rev-vdW-DF2 predicts that N overlayer of adatoms on Al-terminated Ni₂Al₃(101̄1) (1.21 nm² of surface per periodic cell) (remark: the surface itself rearranges) has a work function at a coverage of 10.8 per nm² of 4.28 eV and a q_Bader per adsorbate (average, 10.8 nm⁻²) of -2.26 e.